Calculated properties

Na₃Y₂PaSe₆ (C2/m) was studied in r²SCAN+rVV10, where its main component Vzz of the EFG tensor at Y equals 0.51 ×10²¹ V/m² and its electric field gradient asymmetry η at the yttrium nucleus equals 0.01.

Within r²SCAN+rVV10, NaTcBr5 (C2/c) is found to have a main component Vzz of the EFG tensor at Na of -0.83 ×10²¹ V/m², an electric field gradient asymmetry η at the sodium nucleus of 0.65, a magnitude of CQ(Na) of 2.09 MHz, a Na NQR frequency ν_NQR (highest line) of 1.12 MHz, a main component Vzz of the EFG tensor at Tc of 9.22 ×10²¹ V/m² and an electric field gradient asymmetry η at the technetium nucleus of 0.45.

Na₅Ti₂S₆ (C2/c) was studied in DFT-r2SCAN, where its main component Vzz of the EFG tensor at Ti equals -2.47 ×10²¹ V/m², its electric field gradient asymmetry η at the titanium nucleus equals 0.16, its magnitude of CQ(Ti) equals 14.8 MHz and its Ti NQR frequency ν_NQR (highest line) equals 3.16 MHz.

K3YSb2O6 (P-3m1) was studied in DFT-r2SCAN, where its main component Vzz of the EFG tensor at Y equals -1.91 ×10²¹ V/m², its electric field gradient asymmetry η at the yttrium nucleus equals 0.00, its main component Vzz of the EFG tensor at Sb equals -31.7 ×10²¹ V/m², its electric field gradient asymmetry η at the antimony nucleus equals 0.00, its magnitude of CQ(Sb) equals 417 MHz and its Sb NQR frequency ν_NQR (highest line) equals 125 MHz.

PaI3Br (C2/m) was studied in r²SCAN+rVV10, where its main component Vzz of the EFG tensor at Br equals -13.8 ×10²¹ V/m², its electric field gradient asymmetry η at the bromine nucleus equals 0.37, its magnitude of CQ(Br) equals 103 MHz and its Br NQR frequency ν_NQR (highest line) equals 52.6 MHz.

Cr₄AsP₃ (Pmm2) was studied in DFT-r2SCAN, where its main component Vzz of the EFG tensor at As equals 2.62 ×10²¹ V/m², its electric field gradient asymmetry η at the arsenic nucleus equals 0.14, its magnitude of CQ(As) equals 19.7 MHz and its As NQR frequency ν_NQR (highest line) equals 9.87 MHz.

Na₃CeSn₂S₆ (C2/m) was studied in DFT-r2SCAN, where its main component Vzz of the EFG tensor at Sn equals 0.61 ×10²¹ V/m² and its electric field gradient asymmetry η at the tin nucleus equals 0.11.

Within r²SCAN+rVV10, K₂MnCr₂Se₆ (C2/m) is found to have a main component Vzz of the EFG tensor at K of -2.41 ×10²¹ V/m², an electric field gradient asymmetry η at the potassium nucleus of 0.05, a magnitude of CQ(K) of 3.51 MHz, a K NQR frequency ν_NQR (highest line) of 1.76 MHz, a main component Vzz of the EFG tensor at Mn of 0.80 ×10²¹ V/m² and an electric field gradient asymmetry η at the manganese nucleus of 0.44.

Within DFT-r2SCAN, MgZr₂Zn₃ (P4/mmm) is found to have a main component Vzz of the EFG tensor at Mg of 0.09 ×10²¹ V/m², an electric field gradient asymmetry η at the magnesium nucleus of 0.00, a magnitude of CQ(Mg) of 0.425 MHz and a Mg NQR frequency ν_NQR (highest line) of 0.127 MHz.

KH₂SeI (Pmma) was studied in r²SCAN+rVV10, where its main component Vzz of the EFG tensor at K equals 1.22 ×10²¹ V/m², its electric field gradient asymmetry η at the potassium nucleus equals 0.25, its magnitude of CQ(K) equals 1.79 MHz, its K NQR frequency ν_NQR (highest line) equals 0.902 MHz, its main component Vzz of the EFG tensor at H equals 1.55 ×10²¹ V/m² and its electric field gradient asymmetry η at the hydrogen nucleus equals 0.15.

Within DFT-r2SCAN, Ti₂NbIn (Cmcm) is found to have a main component Vzz of the EFG tensor at Ti of 2.30 ×10²¹ V/m², an electric field gradient asymmetry η at the titanium nucleus of 0.30, a magnitude of CQ(Ti) of 13.7 MHz, a Ti NQR frequency ν_NQR (highest line) of 2.92 MHz, a main component Vzz of the EFG tensor at Nb of 2.42 ×10²¹ V/m² and an electric field gradient asymmetry η at the niobium nucleus of 0.44.

Ba₇SiN₆ (Pbcn) was studied in DFT-r2SCAN, where its main component Vzz of the EFG tensor at Si equals -0.24 ×10²¹ V/m² and its electric field gradient asymmetry η at the silicon nucleus equals 0.82.

Within DFT-r2SCAN, Sc4NiZnGa2 (R-3m) is found to have a main component Vzz of the EFG tensor at Ni of 1.32 ×10²¹ V/m², an electric field gradient asymmetry η at the nickel nucleus of 0.00, a magnitude of CQ(Ni) of 5.18 MHz, a Ni NQR frequency ν_NQR (highest line) of 2.59 MHz, a main component Vzz of the EFG tensor at Zn of -0.92 ×10²¹ V/m² and an electric field gradient asymmetry η at the zinc nucleus of 0.00.

BaPt₅Sn₂ (Immm) was studied in DFT-r2SCAN, where its main component Vzz of the EFG tensor at Ba equals 7.26 ×10²¹ V/m², its electric field gradient asymmetry η at the barium nucleus equals 0.38, its magnitude of CQ(Ba) equals 41.5 MHz, its Ba NQR frequency ν_NQR (highest line) equals 21.2 MHz, its main component Vzz of the EFG tensor at Sn equals 14.4 ×10²¹ V/m² and its electric field gradient asymmetry η at the tin nucleus equals 0.17.

Within DFT-r2SCAN, AgCrSe2 (R-3m) is found to have a main component Vzz of the EFG tensor at Se of 2.58 ×10²¹ V/m² and an electric field gradient asymmetry η at the selenium nucleus of 0.00.

NbV₈Mo₃ (P3m1) was studied in DFT-r2SCAN, where its main component Vzz of the EFG tensor at Nb equals 1.71 ×10²¹ V/m², its electric field gradient asymmetry η at the niobium nucleus equals 0.00, its magnitude of CQ(Nb) equals 13.2 MHz and its Nb NQR frequency ν_NQR (highest line) equals 2.20 MHz.

Ni₂PtUO₈ (Cmmm) was studied in r²SCAN+U, where its main component Vzz of the EFG tensor at Ni equals -0.59 ×10²¹ V/m², its electric field gradient asymmetry η at the nickel nucleus equals 0.49, its magnitude of CQ(Ni) equals 2.31 MHz and its Ni NQR frequency ν_NQR (highest line) equals 1.20 MHz.

Within r²SCAN+rVV10, CsYGeCl₆ (P312) is found to have a main component Vzz of the EFG tensor at Cs of -3.93 ×10²¹ V/m², an electric field gradient asymmetry η at the cesium nucleus of 0.00, a magnitude of CQ(Cs) of 0.326 MHz, a Cs NQR frequency ν_NQR (highest line) of 0.070 MHz, a main component Vzz of the EFG tensor at Y of 0.083 ×10²¹ V/m² and an electric field gradient asymmetry η at the yttrium nucleus of 0.00.

Within DFT-r2SCAN, ZnSeO₄ (I-4) is found to have a main component Vzz of the EFG tensor at O of 17.4 ×10²¹ V/m², an electric field gradient asymmetry η at the oxygen nucleus of 0.25, a magnitude of CQ(O) of 10.8 MHz and an O NQR frequency ν_NQR (highest line) of 3.20 MHz.

ScCu8Au3 (P3m1) was studied in DFT-r2SCAN, where its main component Vzz of the EFG tensor at Sc equals -1.27 ×10²¹ V/m², its electric field gradient asymmetry η at the scandium nucleus equals 0.00, its magnitude of CQ(Sc) equals 6.76 MHz and its Sc NQR frequency ν_NQR (highest line) equals 1.45 MHz.

Cs₃(NH₃)₄H₃ (I-43d) was studied in DFT-r2SCAN, where its main component Vzz of the EFG tensor at Cs equals -0.83 ×10²¹ V/m², its electric field gradient asymmetry η at the cesium nucleus equals 0.00, its magnitude of CQ(Cs) equals 0.069 MHz, its Cs NQR frequency ν_NQR (highest line) equals 0.015 MHz, its main component Vzz of the EFG tensor at N equals -6.94 ×10²¹ V/m² and its electric field gradient asymmetry η at the nitrogen nucleus equals 0.00.

C₆H₈CuIN₂ (P2₁/c) was studied in r²SCAN+rVV10, where its main component Vzz of the EFG tensor at Cu equals -4.89 ×10²¹ V/m², its electric field gradient asymmetry η at the copper nucleus equals 0.60, its magnitude of CQ(Cu) equals 26.0 MHz, its Cu NQR frequency ν_NQR (highest line) equals 13.8 MHz, its main component Vzz of the EFG tensor at I equals 26.8 ×10²¹ V/m² and its electric field gradient asymmetry η at the iodine nucleus equals 0.98.

Tl2Sc2UTe6 (C2/m) was studied in r²SCAN+rVV10, where its main component Vzz of the EFG tensor at Tl equals -4.71 ×10²¹ V/m², its electric field gradient asymmetry η at the thallium nucleus equals 0.15, its main component Vzz of the EFG tensor at Sc equals -0.44 ×10²¹ V/m², its electric field gradient asymmetry η at the scandium nucleus equals 0.75, its magnitude of CQ(Sc) equals 2.35 MHz and its Sc NQR frequency ν_NQR (highest line) equals 0.473 MHz.

Y2IrAgC (P4/mmm) was studied in DFT-r2SCAN, where its main component Vzz of the EFG tensor at Y equals -13.7 ×10²¹ V/m², its electric field gradient asymmetry η at the yttrium nucleus equals 0.57, its main component Vzz of the EFG tensor at Ag equals -4.69 ×10²¹ V/m², its electric field gradient asymmetry η at the silver nucleus equals 0.00, its main component Vzz of the EFG tensor at C equals -3.55 ×10²¹ V/m² and its electric field gradient asymmetry η at the carbon nucleus equals 0.00.

Ni₂InSeS₂ (Cc) was studied in DFT-r2SCAN, where its main component Vzz of the EFG tensor at In equals 4.35 ×10²¹ V/m², its electric field gradient asymmetry η at the indium nucleus equals 0.98, its magnitude of CQ(In) equals 81.2 MHz, its In NQR frequency ν_NQR (highest line) equals 12.4 MHz, its main component Vzz of the EFG tensor at Se equals 13.4 ×10²¹ V/m² and its electric field gradient asymmetry η at the selenium nucleus equals 0.37.

Cs₃TlAs₂ (Ibam) was studied in r²SCAN+rVV10, where its main component Vzz of the EFG tensor at Tl equals 1.52 ×10²¹ V/m², its electric field gradient asymmetry η at the thallium nucleus equals 0.92, its main component Vzz of the EFG tensor at As equals -21.6 ×10²¹ V/m², its electric field gradient asymmetry η at the arsenic nucleus equals 0.16, its magnitude of CQ(As) equals 163 MHz and its As NQR frequency ν_NQR (highest line) equals 81.6 MHz.

Within DFT-r2SCAN, Ba₂IrPdGe (P4/nmm) is found to have a main component Vzz of the EFG tensor at Pd of 1.50 ×10²¹ V/m², an electric field gradient asymmetry η at the palladium nucleus of 0.00, a magnitude of CQ(Pd) of 24.0 MHz, a Pd NQR frequency ν_NQR (highest line) of 7.19 MHz, a main component Vzz of the EFG tensor at Ge of -1.70 ×10²¹ V/m² and an electric field gradient asymmetry η at the germanium nucleus of 0.00.

Cs₂SrPbCl₆ (Fm-3m) was studied in r²SCAN+rVV10, where its main component Vzz of the EFG tensor at Cs equals 0.00 ×10²¹ V/m², its main component Vzz of the EFG tensor at Sr equals 0.00 ×10²¹ V/m², its main component Vzz of the EFG tensor at Pb equals 0.00 ×10²¹ V/m², its main component Vzz of the EFG tensor at Cl equals 4.15 ×10²¹ V/m², its electric field gradient asymmetry η at the chlorine nucleus equals 0.00 and its magnitude of CQ(Cl) equals 8.20 MHz.

CsTlMgBr₆ (P312) was studied in r²SCAN+rVV10, where its main component Vzz of the EFG tensor at Mg equals -0.068 ×10²¹ V/m², its electric field gradient asymmetry η at the magnesium nucleus equals 0.00, its magnitude of CQ(Mg) equals 0.325 MHz, its Mg NQR frequency ν_NQR (highest line) equals 0.097 MHz, its main component Vzz of the EFG tensor at Br equals 24.2 ×10²¹ V/m² and its electric field gradient asymmetry η at the bromine nucleus equals 0.74.

Within r²SCAN+rVV10, Ta₂WTe₆ (C2/m) is found to have a main component Vzz of the EFG tensor at Ta of -15.9 ×10²¹ V/m², an electric field gradient asymmetry η at the tantalum nucleus of 0.54, a magnitude of CQ(Ta) of 1222 MHz, a Ta NQR frequency ν_NQR (highest line) of 254 MHz, a main component Vzz of the EFG tensor at W of -15.4 ×10²¹ V/m² and an electric field gradient asymmetry η at the tungsten nucleus of 0.86.

CaLaCrTaO₆ (Pc) was studied in r²SCAN+U, where its main component Vzz of the EFG tensor at Ta equals -13.5 ×10²¹ V/m², its electric field gradient asymmetry η at the tantalum nucleus equals 0.71, its magnitude of CQ(Ta) equals 1039 MHz and its Ta NQR frequency ν_NQR (highest line) equals 211 MHz.

Y₂Cr₄Ge₃C₃ (C2/c) was studied in DFT-r2SCAN, where its main component Vzz of the EFG tensor at Y equals -1.89 ×10²¹ V/m² and its electric field gradient asymmetry η at the yttrium nucleus equals 0.09.